Simulation summary

With LAK on r2SCAN geometries, we obtain for an O vacancy holding two H (charge +1; with a neutral H atom or a hole on O) in amorphous In-Zn mixed oxide with a molar In-to-Zn ratio of 1:3 (remark: not checked against measurements; a learned potential made the glass; such forms are almost never the stable ones; some sites aren't minima in HSE06; some sites ionize in HSE06) a standard deviation of the whole ESR pattern from In, Ga and H hyperfine splittings (mean over 4 sites) of 10.5 mT, a standard deviation of the whole ESR pattern from In, Ga and H hyperfine splittings (lowest of 4 sites) of 7.7 mT, a standard deviation of the whole ESR pattern from In, Ga and H hyperfine splittings (highest of 4 sites) of 12.9 mT and a scatter (1σ) of the standard deviation of the whole ESR pattern from In, Ga and H hyperfine splittings (over 4 sites) of 2.4 mT.
With DFT-r2SCAN, we obtain for interstitial H (charge 0; with a neutral H atom or a hole on O) in amorphous Ga₂O₃ (remark: not checked against measurements; a learned potential made the glass; such forms are almost never the stable ones; some sites aren't minima in HSE06; some sites ionize in HSE06) a standard deviation of the whole ESR pattern from In, Ga and H hyperfine splittings (mean over 7 sites) of 20.5 mT, a standard deviation of the whole ESR pattern from In, Ga and H hyperfine splittings (lowest of 7 sites) of 16.5 mT, a standard deviation of the whole ESR pattern from In, Ga and H hyperfine splittings (highest of 7 sites) of 24.5 mT and a scatter (1σ) of the standard deviation of the whole ESR pattern from In, Ga and H hyperfine splittings (over 7 sites) of 3.5 mT.